{"compound": "Al2ZnO4 spinel", "space_group": "#227", "method": "DFT (PBEsol)", "mean electron mass [m_e]": 0.35}